Computed values

Formula; Case; Method; Remark; Result
amorphous In-Ga-Zn-O (In:Ga:Zn = 5:1:6); "O atom (bonded to 2 In, 1 Ga and 1 Zn; 3.32 Å from the defect) at an O vacancy (charge +2; the missing O was bonded to 4 In; nearest metals In at 1.8 Å, In at 2.2 Å, In at 2.2 Å, In at 2.8 Å and In at 3.6 Å)"; r²SCAN; "such values missed their lab check; a learned potential made the glass; includes a lasting rearrangement of the glass"; "oxygen-17 quadrupolar coupling C_Q -3.36 MHz; η (EFG) 0.39"
amorphous InGaZnO4 of low density (4.75 g/cm³); "O atom (bonded to 1 In, 1 Ga and 1 Zn; 2.73 Å from the defect) at interstitial H (charge +1; as a hydroxyl; nearest metals In at 2.6 Å, In at 2.6 Å, Zn at 2.8 Å, In at 2.8 Å and Zn at 3.0 Å)"; HSE06 on r²SCAN geometries; "such values missed their lab check; a learned potential made the glass; the sign means little, as η is near 1"; oxygen-17 quadrupolar coupling C_Q -4.55 MHz
amorphous Ga-Zn mixed oxide with a molar Ga-to-Zn ratio of 1:1; "O atom (bonded to 1 Ga and 3 Zn; 3.46 Å from the defect) at an O vacancy holding one H (charge -1; as H on metal; the missing O was bonded to 1 Ga and 3 Zn; nearest metals Ga at 1.5 Å, Zn at 1.7 Å, Zn at 1.8 Å, Zn at 2.0 Å and Ga at 3.3 Å)"; LAK on r²SCAN geometries; "such values missed their lab check; a learned potential made the glass; metals trap two of the electrons, and in HSE06 such forms are almost never as stable as charge +1"; oxygen-17 quadrupolar coupling C_Q -2.89 MHz
amorphous In-Ga-Zn oxide (In:Ga:Zn = 2:1:1); O atom (bonded to 1 In and 2 Ga at 1.83 to 2.23 Å), defect-free, quenched sample 3; LAK on r²SCAN geometries; "such values missed their lab check; a learned potential made the glass"; oxygen-17 quadrupolar coupling C_Q 5.27 MHz
amorphous In-Ga-Zn-O (In:Ga:Zn = 1:2:1); "O atom (bonded to 2 In, 1 Ga and 1 Zn; 4.00 Å from the defect) at an O vacancy holding one H (charge +1; as H on metal; the missing O was bonded to 2 In and 1 Ga; nearest metals In at 2.0 Å, In at 2.1 Å, Ga at 3.0 Å, In at 3.3 Å and Zn at 3.3 Å)"; HSE06 on r²SCAN geometries; "such values missed their lab check; a learned potential made the glass"; oxygen-17 quadrupolar coupling C_Q -3.42 MHz
amorphous In-Ga-Zn-O (In:Ga:Zn = 3:1:1); "O atom (bonded to 3 In and 1 Ga; 3.57 Å from the defect) at interstitial H (charge -1; as H on metal; nearest metals In at 1.8 Å, In at 2.2 Å, Ga at 2.6 Å, In at 2.8 Å and In at 3.4 Å)"; LAK on r²SCAN geometries; "such values missed their lab check; a learned potential made the glass; usually not the lowest form at this charge; includes a lasting rearrangement of the glass"; oxygen-17 quadrupolar coupling C_Q -2.16 MHz
amorphous In-Ga-Zn-O (In:Ga:Zn = 1:1:2); O atom (bonded to 2 Ga and 1 Zn at 1.83 to 2.00 Å), pristine structure from quench run 1; LAK on r²SCAN geometries; "such values missed their lab check; a learned potential made the glass"; oxygen-17 quadrupolar coupling C_Q 4.46 MHz
amorphous Ga2O3; O atom (bonded to 3 Ga at 1.85 to 2.01 Å) (the higher in coupling of 2 such), pristine structure from quench run 2; r²SCAN with semicore states; "such values missed their lab check; a learned potential made the glass"; oxygen-17 quadrupolar coupling C_Q 4.86 MHz
amorphous In-Zn mixed oxide with a molar In-to-Zn ratio of 1:2; "O atom (of a hydroxyl; neighbours Zn at 2.04 Å (which has 4 O), In at 2.17 Å (6 O), In at 2.24 Å (5 O); H at 0.979 Å; 0.98 Å from the defect) at interstitial H (charge +1; as a hydroxyl; nearest metals Zn at 2.5 Å, In at 2.5 Å, In at 2.7 Å, In at 2.7 Å and In at 2.8 Å)"; LAK on r²SCAN geometries; "such values missed their lab check; a learned potential made the glass"; "oxygen-17 quadrupolar coupling C_Q -6.15 MHz; η (EFG) 0.33"
amorphous In-Ga-Zn-O (In:Ga:Zn = 1:1:4); "O atom (bonded to 4 Zn; 3.54 Å from the defect) at an O vacancy (charge 0; the missing O was bonded to 2 Ga and 1 Zn; nearest metals Ga at 1.4 Å, Ga at 1.6 Å, Zn at 1.7 Å, Ga at 3.1 Å and Ga at 3.5 Å)"; LAK on r²SCAN geometries; "such values missed their lab check; a learned potential made the glass"; oxygen-17 quadrupolar coupling C_Q -2.79 MHz
amorphous In-Zn mixed oxide with a molar In-to-Zn ratio of 1:1; "O atom (bonded to 1 In and 3 Zn; 3.57 Å from the defect) at interstitial H (charge -1; as H on metal; nearest metals In at 1.8 Å, Zn at 1.9 Å, In at 2.5 Å, In at 2.8 Å and Zn at 2.8 Å)"; LAK on r²SCAN geometries; "such values missed their lab check; a learned potential made the glass; usually not the lowest form at this charge"; oxygen-17 quadrupolar coupling C_Q -2.23 MHz
amorphous In-Ga-Zn-O (In:Ga:Zn = 2:2:1); "O atom (bonded to 1 In and 2 Ga; 3.45 Å from the defect) at interstitial H (charge +1; as a hydroxyl; nearest metals Ga at 2.3 Å, Ga at 2.3 Å, Zn at 2.4 Å, Zn at 2.5 Å and In at 2.6 Å)"; r²SCAN; "such values missed their lab check; a learned potential made the glass; includes a lasting rearrangement of the glass"; "oxygen-17 quadrupolar coupling C_Q 5.75 MHz; η (EFG) 0.09"
amorphous In-Ga-Zn oxide (In:Ga:Zn = 1:3:2); O atom (bonded to 2 Ga and 1 Zn at 1.82 to 2.02 Å), defect-free, quenched sample 2; r²SCAN; "such values missed their lab check; a learned potential made the glass"; "oxygen-17 quadrupolar coupling C_Q 4.71 MHz; η (EFG) 0.57"
amorphous In-Ga mixed oxide with a molar In-to-Ga ratio of 3:1; "O atom (bonded to 3 In; 3.53 Å from the defect) at an O vacancy holding one H (charge -1; as H on metal; the missing O was bonded to 1 In and 2 Ga; nearest metals Ga at 1.7 Å, Ga at 1.9 Å, In at 2.0 Å, In at 3.2 Å and Ga at 3.2 Å)"; LAK on r²SCAN geometries; "such values missed their lab check; a learned potential made the glass; it may ionize in a larger cell; metals trap two of the electrons, and in HSE06 such forms are almost never as stable as charge +1"; oxygen-17 quadrupolar coupling C_Q 5.00 MHz
amorphous In-Ga-Zn-O (In:Ga:Zn = 5:1:3); "O atom (bonded to 2 In, 1 Ga and 1 Zn; 3.53 Å from the defect) at an O vacancy (charge +2; the missing O was bonded to 4 In; nearest metals In at 2.1 Å, In at 2.4 Å, In at 2.5 Å, In at 2.6 Å and Zn at 3.7 Å)"; r²SCAN; "such values missed their lab check; a learned potential made the glass"; "oxygen-17 quadrupolar coupling C_Q 2.38 MHz; η (EFG) 0.82"
amorphous In-Ga-Zn-O (In:Ga:Zn = 4:1:1); "O atom (neighbours Ga at 1.88 Å (which has 5 O), In at 2.03 Å (5 O), In at 2.15 Å (6 O); 2.77 Å from the defect) at interstitial H (charge -1; as H on metal; nearest metals Zn at 1.8 Å, In at 1.8 Å, In at 2.8 Å, Ga at 2.9 Å and In at 3.0 Å)"; HSE06 on r²SCAN geometries; "such values missed their lab check; a learned potential made the glass; usually not the lowest form at this charge"; "oxygen-17 quadrupolar coupling C_Q 5.72 MHz; η (EFG) 0.37"
amorphous In-Ga-Zn-O (In:Ga:Zn = 1:3:6); "O atom (bonded to 1 Ga and 3 Zn; 3.97 Å from the defect) at interstitial H (charge -1; as a hydroxyl; nearest metals Ga at 2.4 Å, Zn at 2.5 Å, Zn at 2.6 Å, Zn at 2.7 Å and Ga at 2.9 Å)"; LAK on r²SCAN geometries; "such values missed their lab check; a learned potential made the glass; metals trap two of the electrons, and in HSE06 such forms are almost never as stable as charge +1; includes a lasting rearrangement of the glass"; oxygen-17 quadrupolar coupling C_Q 2.74 MHz
amorphous In-Ga oxide (In:Ga = 1:1); "O atom (bonded to 1 In and 2 Ga; 3.64 Å from the defect) at an O vacancy holding one H (charge +1; as H on metal; the missing O was bonded to 4 In; nearest metals In at 2.2 Å, In at 2.3 Å, In at 2.4 Å, In at 2.5 Å and In at 3.7 Å)"; LAK on r²SCAN geometries; "such values missed their lab check; a learned potential made the glass"; oxygen-17 quadrupolar coupling C_Q 4.18 MHz
amorphous Ga-Zn mixed oxide with a molar Ga-to-Zn ratio of 5:1; O atom (bonded to 2 Ga and 1 Zn at 1.85 to 1.99 Å), pristine structure from quench run 1; LAK on r²SCAN geometries; "such values missed their lab check; a learned potential made the glass"; oxygen-17 quadrupolar coupling C_Q 2.77 MHz
amorphous In-Zn mixed oxide with a molar In-to-Zn ratio of 1:3; "O atom (bonded to 1 In and 3 Zn; 2.87 Å from the defect) at interstitial H (charge +1; as a hydroxyl; nearest metals Zn at 2.4 Å, Zn at 2.4 Å, Zn at 2.4 Å, In at 2.5 Å and In at 2.7 Å)"; LAK on r²SCAN geometries; "such values missed their lab check; a learned potential made the glass"; oxygen-17 quadrupolar coupling C_Q -2.49 MHz
amorphous In-Ga-Zn oxide (In:Ga:Zn = 2:1:3); "O atom (bonded to 2 In and 1 Ga; 2.87 Å from the defect) at an O vacancy holding one H (charge -1; as H on metal; the missing O was bonded to 1 In, 1 Ga and 2 Zn; nearest metals In at 1.9 Å, Ga at 1.9 Å, Zn at 2.4 Å, Zn at 2.4 Å and Zn at 3.4 Å)"; HSE06 on r²SCAN geometries; "such values missed their lab check; a learned potential made the glass; it may ionize in a larger cell; metals trap two of the electrons, and in HSE06 such forms are almost never as stable as charge +1"; oxygen-17 quadrupolar coupling C_Q 4.58 MHz
amorphous In2O3; "O atom (bonded to 3 In; 3.21 Å from the defect) at an O vacancy (charge +2; the missing O was bonded to 4 In; nearest metals In at 2.3 Å, In at 2.5 Å, In at 2.5 Å, In at 2.6 Å and In at 3.1 Å)"; LAK on r²SCAN geometries; "such values missed their lab check; a learned potential made the glass"; oxygen-17 quadrupolar coupling C_Q 4.15 MHz
amorphous Ga-Zn mixed oxide with a molar Ga-to-Zn ratio of 1:5; "O atom (neighbours Ga at 1.88 Å (which has 4 O), Zn at 1.96 Å (4 O), Zn at 2.09 Å (4 O), Zn at 2.18 Å (4 O); 2.66 Å from the defect) at an O vacancy (charge +2; the missing O was bonded to 1 Ga and 2 Zn; nearest metals Zn at 2.3 Å, Zn at 2.6 Å, Zn at 2.7 Å, Zn at 2.7 Å and Ga at 3.1 Å)"; r²SCAN; "such values missed their lab check; a learned potential made the glass; includes a lasting rearrangement of the glass"; "oxygen-17 quadrupolar coupling C_Q 3.70 MHz; η (EFG) 0.23"
amorphous In-Ga-Zn-O (In:Ga:Zn = 2:1:2); "O atom (bonded to 2 In and 2 Zn; to 3 In and 1 Zn without the defect; 2.55 Å from the defect) at interstitial H (charge -1; as H on metal; nearest metals In at 1.8 Å, Zn at 1.8 Å, In at 3.0 Å, Zn at 3.1 Å and Zn at 3.2 Å)"; LAK on r²SCAN geometries; "such values missed their lab check; a learned potential made the glass; usually not the lowest form at this charge"; oxygen-17 quadrupolar coupling C_Q -4.02 MHz
amorphous In-Ga-Zn-O (In:Ga:Zn = 2:3:1); "O atom (bonded to 1 In and 2 Ga; 3.33 Å from the defect) at interstitial H (charge -1; as H on metal; nearest metals Zn at 1.6 Å, Ga at 2.6 Å, Ga at 2.7 Å, Ga at 3.1 Å and Ga at 3.1 Å)"; r²SCAN; "such values missed their lab check; a learned potential made the glass; usually not the lowest form at this charge"; "oxygen-17 quadrupolar coupling C_Q 4.67 MHz; η (EFG) 0.65"
amorphous In-Ga mixed oxide with a molar In-to-Ga ratio of 1:2; "O atom (bonded to 2 In and 2 Ga; 2.51 Å from the defect) at interstitial H (charge +1; as a hydroxyl; nearest metals Ga at 2.3 Å, In at 2.5 Å, In at 2.5 Å, Ga at 2.7 Å and Ga at 2.9 Å)"; HSE06 on r²SCAN geometries; "such values missed their lab check; a learned potential made the glass"; oxygen-17 quadrupolar coupling C_Q -3.25 MHz
amorphous In-Ga mixed oxide with a molar In-to-Ga ratio of 1:5; "O atom (bonded to 1 In and 2 Ga; 3.08 Å from the defect) at an O vacancy (charge 0; the missing O was bonded to 4 Ga; nearest metals Ga at 1.3 Å, Ga at 1.6 Å, Ga at 2.3 Å, Ga at 2.3 Å and Ga at 3.4 Å)"; HSE06 on r²SCAN geometries; "such values missed their lab check; a learned potential made the glass"; oxygen-17 quadrupolar coupling C_Q 2.78 MHz